* InSb (F-43m) at a substitutional Sn doping level of 9.0×10²⁰ cm⁻³ (In-site dopant fraction x = 6.25%), periodic array of neutral dopants, at the undoped r2SCAN+rVV10 lattice, no spin-orbit coupling: DFT-r2SCAN (remark: the same calculation in HSE06 missed its lab check) calculated ΔE_g (undoped host, same electron density, jellium background) -0.004 eV
* Be-doped BP (F-43m, 3.12% of B sites substituted, 1.3×10²¹ cm⁻³), periodic array of neutral dopants, at the undoped r2SCAN lattice, no spin-orbit coupling: TASK on r2SCAN geometries (remark: the same calculation in HSE06 missed its lab check) calculated host band gap change from the same number of free holes alone (jellium countercharge, no dopant atoms) 0.020 eV, m*_h,opt of the undoped host at matched carrier density with jellium compensation 0.374 m_0, unscreened intraband plasma energy ħω_p of the undoped host cell charged with an equal number of holes in jellium 2.22 eV
* Mg-doped AlP (F-43m, 6.25% of Al sites substituted, 1.5×10²¹ cm⁻³), periodic array of neutral dopants, at the undoped r2SCAN lattice, no spin-orbit coupling: LAK on r2SCAN geometries (remark: the same calculation in HSE06 missed its lab check) calculated host band gap change from the same number of free holes alone (jellium countercharge, no dopant atoms) 0.050 eV, m*_h,opt of the undoped host at matched carrier density with jellium compensation 0.698 m_0, unscreened intraband plasma energy ħω_p of the undoped host cell charged with an equal number of holes in jellium 1.73 eV
* cadmium-doped Si3Ge (P-4m2) containing 7.5×10²⁰ cm⁻³ of substitutional Cd_Si (2.08% of that sublattice), ordered alloy, periodic array of neutral dopants, site beside 2 Si and 2 Ge, at the undoped r2SCAN lattice, site symmetry mm2, no spin-orbit coupling: HSE06 on r2SCAN geometries (remark: this method missed its lab check; another form is close in energy, and other methods may prefer it) calculated host band gap change from the same number of free holes alone (jellium countercharge, no dopant atoms) -0.019 eV, m*_h,opt of the undoped host at matched carrier density with jellium compensation 0.371 m_0, unscreened intraband plasma energy ħω_p of the undoped host cell charged with an equal number of holes in jellium 2.37 eV
* cubic SrTiO3 (Pm-3m) doped with W on 6.25% of the Ti sites (1.0×10²¹ cm⁻³), periodic array of neutral dopants, at the undoped r2SCAN lattice, no spin-orbit coupling: LAK on r2SCAN geometries (remark: the same calculation in HSE06 missed its lab check) calculated ΔE_g (undoped host, same electron density, jellium background) 0.181 eV, electron optical effective mass (undoped host, same electron concentration, jellium background) 0.824 m_0, bare plasma frequency ω_p of the dopant-free host with equally many electrons in jellium 1.87 eV
* Nb-doped In2O3 (Ia-3, 4.8×10²⁰ cm⁻³, 1.56% of In sites substituted), periodic array of neutral dopants, site beside 6 O, at the undoped r2SCAN lattice, site symmetry 2, no spin-orbit coupling: DFT-r2SCAN (remark: the same calculation in HSE06 missed its lab check) calculated ΔE_g (undoped host, same electron density, jellium background) -0.020 eV, blue shift of the absorption edge of the undoped host at the same electron concentration in jellium 1.206 eV, electron optical effective mass (undoped host, same electron concentration, jellium background) 0.388 m_0, bare plasma frequency ω_p of the dopant-free host with equally many electrons in jellium 1.84 eV
* InSb (F-43m) at a substitutional Mg doping level of 9.0×10²⁰ cm⁻³ (In-site dopant fraction x = 6.25%), periodic array of neutral dopants, at the undoped r2SCAN+rVV10 lattice, no spin-orbit coupling: TASK on r2SCAN geometries (remark: the same calculation in HSE06 missed its lab check) calculated host band gap change from the same number of free holes alone (jellium countercharge, no dopant atoms) 0.007 eV, blue shift of the absorption edge of the undoped host at the same hole concentration in jellium 0.629 eV, m*_h,opt of the undoped host at matched carrier density with jellium compensation 0.390 m_0, unscreened intraband plasma energy ħω_p of the undoped host cell charged with an equal number of holes in jellium 1.79 eV
* cubic BN (F-43m) doped with Se on 6.25% of the N sites (5.3×10²¹ cm⁻³), periodic array of neutral dopants, at the undoped r2SCAN lattice, no spin-orbit coupling: TASK on r2SCAN geometries (remark: the same calculation in HSE06 missed its lab check) calculated ΔE_g (undoped host, same electron density, jellium background) -0.117 eV, electron optical effective mass (undoped host, same electron concentration, jellium background) 0.450 m_0, bare plasma frequency ω_p of the dopant-free host with equally many electrons in jellium 4.03 eV